Calculated properties

r2SCAN run on orthorhombic PdSbO₄ (#18) finished: energy of formation = -1.01 eV/atom
r²SCAN+rVV10 run on hexagonal ordered AcTe₀.₅Se₀.₅ (#194) finished: energy of formation = -1.96 eV/atom
HSE06+D3 run on monoclinic AsSBr (#14) finished: energy of formation = -0.30 eV/atom
r²SCAN+U run on monoclinic Co₆O₇(OH)₅ (#11) finished: energy of formation = -1.15 eV/atom
r²SCAN+rVV10 run on Ti3C2Bi2 (P-3m1), no spin finished: energy of formation = -0.70 eV/atom
r2SCAN run on monoclinic Mg₂Ta₂Mo₃Si₂N₁₀ (#12) finished: energy of formation = -1.04 eV/atom
r²SCAN+rVV10 run on tolovkite (IrSbS) finished: energy of formation = -0.60 eV/atom
r2SCAN run on Hf3InB4 (P-6m2) finished: energy of formation = -0.89 eV/atom
r²SCAN+rVV10 run on monoclinic SrPb₂S₃ (#12) finished: energy of formation = -1.27 eV/atom
r²SCAN+rVV10 run on orthorhombic Rb₇BaSbTe₃ (#71) finished: energy of formation = -1.11 eV/atom
r²SCAN+rVV10 run on rhombohedral IrAsSe (#148) finished: energy of formation = -0.57 eV/atom
r2SCAN run on orthorhombic SiC (#62) finished: energy of formation = -0.27 eV/atom; vs measured: SiC (cubic, beta, F-43m): formation enthalpy = -65.3 kJ/mol (298.15 K)
r2SCAN run on orthorhombic Pt₅Ag (#59) finished: energy of formation = 0.01 eV/atom
r2SCAN run on trigonal TiTa₂C₃ (#164) finished: energy of formation = -0.83 eV/atom
r²SCAN+rVV10 run on monoclinic Li₈Cd₄InSn₂SbTe₁₆ (#6) finished: energy of formation = -0.59 eV/atom
LDA run on LiIrGa2 (Fm-3m) finished: energy of formation = -0.53 eV/atom
r2SCAN run on monoclinic Ti₅N₂ (#15) finished: energy of formation = -1.22 eV/atom
HSE06 run on monoclinic CuGa₂O₂(PO₄) (#12) finished: energy of formation = -1.90 eV/atom
r²SCAN+U+rVV10 run on rhombohedral NiSiF₆ (#148) finished: energy of formation = -3.01 eV/atom
r²SCAN+U+rVV10 run on monoclinic HgCo₃Si₄O₁₁Cl₂ (#8) finished: energy of formation = -2.17 eV/atom
r²SCAN+rVV10 run on Cd4GeSi3SbAs7 (P1) finished: energy of formation = -0.14 eV/atom
r²SCANh run on orthorhombic Zn₄Ga₄Ti₄Sn₅SiO₃₀ (#38) finished: energy of formation = -2.23 eV/atom
r2SCAN run on orthorhombic Be₄ZrN₄ (#62) finished: energy of formation = -1.24 eV/atom
r²SCAN+rVV10 run on B2O3 (R-3) finished: energy of formation = -2.52 eV/atom; vs measured: B2O3 (phase not stated): formation enthalpy = -1270.4 kJ/mol, or -2.6334 eV/atom (298 K)